DFT results

crystal & space group & theory & net magnetic moment μ [Bohr magnetons per atom] \\
\hline
HfMo₂O₈ & P2₁3 & r²SCAN & 0.0 \\
Na2BaS4 & I4/mcm & r²SCAN+rVV10 & 0.0 \\